According to GGA-PBE, a tantalum substitutional on tungsten (Ta_W) in MoN3W2 in R32 (doped with 25% tantalum) has a density of states within about 0.4 eV of the Fermi level of 0.518 states/eV per atom.

At the GGA-PBE level, Ag substituting for Os in Os in P63/mmc (under +1.5% of biaxial strain in the (0001) plane, 6.25% Ag) shows a density of states within about 0.4 eV of the Fermi level of 0.730 states/eV per atom.

According to r²SCAN, a lead substitutional on aluminum (Pb_Al) in AgAl2Co in P4/mmm (1/16 substitution) has a density of states within about 0.4 eV of the Fermi level of 0.241 states/eV per atom, a spin polarisation near the Fermi level of 11.08 %, a net spin moment of the cell of 5.379 μB and a largest spin moment on one atom of 0.821 μB.

At the GGA-PBE level, a neutral germanium vacancy defect (v_Ge) (next to 3 Ge and 1 Si) in CGe3Si2 in P3m1 (simulation box of 24 atoms) (remark: doubtful) shows a density of states within about 0.4 eV of the Fermi level of 0.249 states/eV per atom.

At the vdW-DF-C09 level, Au substituting for Ni in CoNiAl2 in P4/mmm (25% Au) shows a density of states within about 0.4 eV of the Fermi level of 0.518 states/eV per atom, a spin polarisation near the Fermi level of -0.09 %, a net spin moment of the cell of 2.085 μB and a largest spin moment on one atom of 0.518 μB.

At the GGA-PBE level, neutral antisite gold on the nickel sublattice (Au_Ni) in AuNi in R-3m (simulation box of 32 atoms) (remark: doubtful) shows a density of states within about 0.4 eV of the Fermi level of 1.076 states/eV per atom, a spin polarisation near the Fermi level of -46.88 % and a net spin moment of the cell of 5.57 μB.

At the GGA-PBEsol level, Pd substituting for Ir in TaIrSi in Pnma (1 in 8) shows a density of states within about 0.4 eV of the Fermi level of 0.336 states/eV per atom.

According to r²SCAN, rutile vanadium dioxide has a density of states within about 0.4 eV of the Fermi level of 0.447 states/eV per atom, a spin polarisation near the Fermi level of 99.23 % and a largest spin moment on one atom of 0.878 μB.

According to GGA-PBEsol, a neutral calcium vacancy defect (v_Ca) in BiCa6N2Si in Fm-3m (simulation box of 40 atoms) has a density of states within about 0.4 eV of the Fermi level of 0.603 states/eV per atom.

At the DFT-LDA level, ordered Ta0.5Nb3.5CN in Pm shows a density of states within about 0.4 eV of the Fermi level of 0.433 states/eV per atom.

At the AM05 level, CoNiSi8V2 in C2/m shows a density of states within about 0.4 eV of the Fermi level of 0.477 states/eV per atom.

According to GGA-PBEsol, a neutral hafnium vacancy defect (v_Hf) (site 2 of 2) in ordered Hf0.5Ti0.5N in P2/m (simulation box of 24 atoms) has a density of states within about 0.4 eV of the Fermi level of 0.339 states/eV per atom.

At the GGA-PBE level, costibite CoSbS in Pmn21 shows a density of states within about 0.4 eV of the Fermi level of 0.249 states/eV per atom.

According to r²SCAN, a tantalum substitutional on zirconium (Ta_Zr) (next to 6 N) in CN2Zr3 in P-3m1 (doped with 8.33% tantalum) has a density of states within about 0.4 eV of the Fermi level of 0.290 states/eV per atom.

At the GGA-PBEsol level, a neutral C vacancy (site 1 of 4) in NbSi3C4 in P3m1 (32-atom cell) shows a density of states within about 0.4 eV of the Fermi level of 0.304 states/eV per atom.

At the rev-vdW-DF2 level, L1₂-ordered AgPt3 shows a density of states within about 0.4 eV of the Fermi level of 0.896 states/eV per atom, a shear modulus (Hill average) of 69.82 GPa, a Young's modulus (Hill average) of 189.2 GPa, an energy of mixing from Ag and Pt in the Fm-3m structure of 46.44 meV/atom, a Poisson's ratio (Hill average) of 0.355 and a longitudinal speed of sound in a polycrystal of 4.134 km/s.

At the r²SCAN level, a silver substitutional on nickel (Ag_Ni) in Ni2Si2Y in I4/mmm (1/10 substitution) shows a density of states within about 0.4 eV of the Fermi level of 0.522 states/eV per atom.

At the DFT-LDA level, an antimony substitutional on tin (Sb_Sn) in BSn2Ti6 in P-62m (1/6 substitution) shows a density of states within about 0.4 eV of the Fermi level of 0.784 states/eV per atom.

According to r²SCAN, a copper substitutional on palladium (Cu_Pd) in Co2PdSi6 in P-3m1 (1/4 substitution) has a density of states within about 0.4 eV of the Fermi level of 0.223 states/eV per atom.

According to WC, a neutral tin vacancy defect (v_Sn) in silver tin diselenide in R-3m (simulation box of 28 atoms) has a density of states within about 0.4 eV of the Fermi level of 0.380 states/eV per atom.

According to DFT-LDA, neutral hydrogen at an interstitial site (H_i) in AlB2-type tantalum diboride (simulation box of 24 atoms) has a density of states within about 0.4 eV of the Fermi level of 0.296 states/eV per atom.

According to GGA-PBEsol, ordered W0.5Mo0.5C in Pmm2 has a density of states within about 0.4 eV of the Fermi level of 0.190 states/eV per atom.

According to AM05, a copper substitutional on nickel (Cu_Ni) (next to 8 Ni and 4 Pt) in Ni3Pt in Cmmm (doped with 16.7% copper) has a density of states within about 0.4 eV of the Fermi level of 1.446 states/eV per atom, a spin polarisation near the Fermi level of -46.63 % and a largest spin moment on one atom of 0.706 μB.

At the r²SCAN level, CoFe3 in P4/mmm shows a density of states within about 0.4 eV of the Fermi level of 0.404 states/eV per atom, a spin polarisation near the Fermi level of -30.51 % and a largest spin moment on one atom of 2.749 μB.